Simulation summary

* amorphous InGaZnO4 with 6.9 OH per nm², Si atom (bonded to 2 N and 2 C) of intact adsorbed SiMe2(NMe2)2, coverage 0.86 per nm²: PBEsol ΔSCF on r2SCAN+rVV10 geometries (remark: not checked against measurements; one small patch, and a learned potential made the glass; the surface is metastable, as it has a lower form; a bond of the surface opens) Si 2p3/2 core-level shift relative to Si bonded to 2 N and 2 C in gas-phase SiMe2(NMe2)2 0.09 eV
* gaseous InCl2(OEt)⁺, doublet, cation of: dichloro(ethoxo)indium: ωB97X-D3(BJ) (remark: the ion is at best metastable) zero-point vibrational energy 1.889 eV
* gas-phase dissociative electron attachment e⁻ + Li(MeCp) → Li⁻ + MeCp: PBE0-D3(BJ)//ωB97X-D3(BJ) (remark: not checked against measurements) thermochemical threshold at 0 K 2.86 eV
* initially bare Al(110), after adsorbing 13.3 Cl per nm², 0.90 nm² cell: r2SCAN+rVV10 (remark: a rebuilt layer, which a real surface needn't reach) mean net atomic charge (Bader) before modification, surface Al that gains 1 added Cl neighbors -0.07 e, ⟨q_Bader⟩ after modification, surface Al coordinated by 1 added Cl 0.37 e, average backbond length to Al before the modification for surface Al bound to 1 of the added Cl (intact backbonds only) 2.786 Å, mean d(Al–Al) of intact back bonds, post-modification, surface Al with 1 added Cl 2.773 Å
* Al3Hf (space group I4/mmm, tetragonal), random distribution of hafnium vacancies, D0₂₂ structure, 6.2 defects per 100 lattice sites, i.e. 25% of the Hf sublattice: PBEsol rms displacement u_rms of atoms from their lattice sites 0.11 Å, largest principal strain against the perfect crystal at equal volume (in any cell, uncertain by up to 2 points) 0.7 %
* 4H-SiC (space group P63mc, hexagonal), calcium atom occupying a silicon lattice site, at the k site of Si, total magnetic moment 2 μ_B for q = 0 and 1 μ_B for q = -1: HISS (remark: the spin is unsure; such values missed their lab check) relaxation energy in charge state 0, from the equilibrium geometry of charge state -1 0.49 eV, Huang–Rhys factor on the q = 0 potential energy surface, starting from the q = -1 structure 8.5, effective vibrational energy ħΩ of the charge 0 state along the 0/-1 configuration coordinate 52 meV, relaxation energy in charge state -1, from the equilibrium geometry of charge state 0 0.51 eV, Huang–Rhys factor on the q = -1 potential energy surface, starting from the q = 0 structure 8.5, effective vibrational energy ħΩ of the charge -1 state along the 0/-1 configuration coordinate 54 meV
* initially bare RuAl(110), after adsorbing 8.0 F per nm², reaction 1/2 F2(g) → F(surface), 1.00 nm² cell: RPBE//r2SCAN+rVV10 (remark: r2SCAN+rVV10 missed its lab check; a rebuilt layer, which a real surface needn't reach; r2SCAN+rVV10's magnetism here may be an artefact) mean energy of reaction for building up this coverage from zero -3.70 eV, average reaction energy from 4.0 per nm² to this coverage -3.98 eV
* amorphous In-Ga-Zn oxide (In:Ga:Zn = 10:1:1), O atom (bonded to 3 In and 1 Zn; 3.73 Å from the defect) at interstitial H (charge -1; as a hydroxyl; nearest metals Zn at 2.5 Å, In at 2.6 Å, In at 2.6 Å, In at 3.0 Å and In at 3.3 Å): HSE06 on r2SCAN geometries (remark: such values missed their lab check; a learned potential made the glass; it may ionize in a larger cell; metals trap two of the electrons, and in HSE06 such forms are almost never as stable as charge +1) ¹⁷O QCC (C_Q) -0.90 MHz
* (101)-oriented α-cristobalite SiO2 with a single-silanol surface concentration of 4.9 × 10¹⁴ cm⁻², Nb atom (bonded to 5 Cl, and to O of the surface) of intact adsorbed NbCl5, adsorption density 0.61 nm⁻²: r2SCAN on r2SCAN+rVV10 geometries ground-state QTAIM charge of Nb 2.44 e, Bader atomic charge q(Nb) in the core-hole final state, hole charge counted 2.18 e, adsorbate's uptake of Bader electrons in response to core ionisation (overstates the charge transfer) 0.14
* a free-standing (010) film of 6 cation layers cut from non-polar orthorhombic (Pbcn) Hf0.5Zr0.5O2, indexed on a 4.9 × 5.7 × 5.2 Å cell, Hf and Zr in alternate planes, with 1 H2O taken up on each face per 26 Å² cell: r2SCAN on r2SCAN+rVV10 geometries (remark: the same calculation in r2SCAN+rVV10 missed its lab check; it may have no barrier to the lower form; only metastable) surface energy γ (mean of both faces, relative to the crystal and free H2O at 0 K) 0.6 J/m², average adsorption energy E_ads per H2O molecule, referenced to the clean slab (negative if favourable) -1.302 eV
* the gas-phase ion-pair formation e⁻ + HiPr-fmd → CH3CHNCHNHCH(CH3)2⁺ + CH3⁻ + e⁻, parent molecule: N,N'-diisopropylformamidine: PBE0-D3(BJ)//ωB97X-D3(BJ) (remark: not checked against measurements) thermochemical threshold at 0 K 8.73 eV
* an isolated pair of neutral Na and Ni atoms, lowest electronic state found, spin-unrestricted: scalar-relativistic r2SCAN number of excess majority-spin electrons at a distance of 0.45 Å 1, number of excess majority-spin electrons at a distance of 0.5 Å 1, number of excess majority-spin electrons at a distance of 0.6 Å 1, number of excess majority-spin electrons at a distance of 0.7 Å 1, number of excess majority-spin electrons at a distance of 0.8 Å 1, number of excess majority-spin electrons at a distance of 0.9 Å 1